DFT results

Task: estimate the SevenNet-l3i5+D3(BJ) (machine-learned potential) result for rhombohedral ordered AlP0.5As0.5 (R3m) (-1.5% strain applied along the [11-20] axis) (remark: without LO-TO splitting).
Answer: top optical phonon 423 cm-1

Task: estimate the rev-vdW-DF2 result for NbMoRu6 (P4/mmm) (+3% biaxial strain in the (001) plane).
Answer: density of states within about 0.2 eV of the Fermi level 1.075 states/eV per atom, energy relative to the unstrained cell 29.50 meV/atom and mean in-plane stress, positive in tension 10.52 GPa

Task: estimate the PBEsol result for tetragonal PbZrO2Se (P4/mmm).
Answer: lattice constant a 4.141 Å, lattice constant c 5.426 Å, density 7.307 g/cm³, mean distance to the nearest neighbour 2.370 Å, shortest distance from Se to its first shell of neighbours 2.713 Å and longest distance from Se to its first shell of neighbours 2.928 Å

Q: What does r2SCAN give for trigonal Cr2MnSb3 (P-3m1)?
A: The density of states within about 0.4 eV of the Fermi level is 0.439 states/eV per atom, the spin polarisation near the Fermi level is 25.26 % and the largest spin moment on one atom is 3.483 μB.